{"formula": "clean Ru(0001)", "case": "reaction [C2H2N3]H* + Ru(EtCp)2 → [C2H2N3]Ru(EtCp)* + EtCpH (Ru(EtCp)2 = bis(ethylcyclopentadienyl)ruthenium) at a full inhibitor layer of 1,2,4-triazole (bound by triazole → C2H3N3*; 3.8 per nm²), at a gas pressure of 10 Pa, in a 1.57 nm² simulation cell", "xc": "transition-state theory on r²SCAN+rVV10", "remark": "not checked against measurements; the product can fall back, so it assumes a further step that takes 1 s; with estimated vibrations", "log10 of the net turnover frequency in s⁻¹ at 250 °C, neglecting competing reactions": -25.4, "log10 of the net turnover frequency in s⁻¹ at 350 °C, neglecting competing reactions": -20.7}
{"formula": "a-HfO2 with a surface OH coverage of 6.7 per nm²", "case": "reaction [C5H7O2]* + HfCpCl3 → Cl* + [C5H7O2]Hf(C5H5)Cl2* (HfCpCl3 = trichloro(cyclopentadienyl)hafnium) at a full inhibitor layer of acetylacetone (enol) (bound by Hacac + OH* → C5H7O2* + H2O; 3.3 per nm²), less one molecule per cell,, at a gas pressure of 10 Pa, in a 1.19 nm² simulation cell", "xc": "transition-state theory on ωB97M-V//r²SCAN+rVV10", "remark": "not checked against measurements; a higher saddle may lie on the way; an unconfirmed saddle; in the adsorbed product the ligand only bridges to the surface; one patch of a glass that a learned potential made; the product can fall back, so it assumes a further step that takes 1 s; with estimated vibrations", "log10 of the net turnover frequency in s⁻¹ at 150 °C, neglecting competing reactions": -6.9, "log10 of the net turnover frequency in s⁻¹ at 250 °C, neglecting competing reactions": -8.4, "log10 of the net turnover frequency in s⁻¹ at 350 °C, neglecting competing reactions": -9.5}
{"formula": "clean Cu(111)", "case": "reaction SiH2(NEt2)2 → C8H21N2Si* + H* (by C-H scission; SiH2(NEt2)2 = bis(diethylamino)silane) at a full inhibitor layer of aniline (bound by aniline → C6H6N* + ½ H2; 5.4 per nm²), at a gas pressure of 10 Pa, in a 1.48 nm² simulation cell", "xc": "transition-state theory on rev-vdW-DF2//r²SCAN+rVV10", "remark": "not checked against measurements; a surface atom is drawn up, over an unknown barrier; from a constrained structure, not a true saddle; the final products' energy is unknown; with estimated vibrations", "log10 of the net turnover frequency in s⁻¹ at 150 °C, neglecting competing reactions": -27.2, "log10 of the net turnover frequency in s⁻¹ at 250 °C, neglecting competing reactions": -22.5, "log10 of the net turnover frequency in s⁻¹ at 350 °C, neglecting competing reactions": -19.3}
{"formula": "pristine (100) surface of TiN", "case": "reaction MoO2Cl2 → MoO2Cl* + Cl* at a full inhibitor layer of 1,3-diisopropylimidazol-2-ylidene (bound by IiPr → C9H15N2* + ½ H2; 1.7 per nm²), at a gas pressure of 10 Pa, in a 1.78 nm² simulation cell", "xc": "transition-state theory on rev-vdW-DF2//r²SCAN+rVV10", "remark": "not checked against measurements; from a constrained structure, not a true saddle; its electronic state is in doubt; the product can fall back, so it assumes a further step that takes 1 s; with estimated vibrations", "log10 of the net turnover frequency in s⁻¹ at 250 °C, neglecting competing reactions": -3.9, "log10 of the net turnover frequency in s⁻¹ at 400 °C, neglecting competing reactions": -2.8, "log10 of the net turnover frequency in s⁻¹ at 550 °C, neglecting competing reactions": -2.1}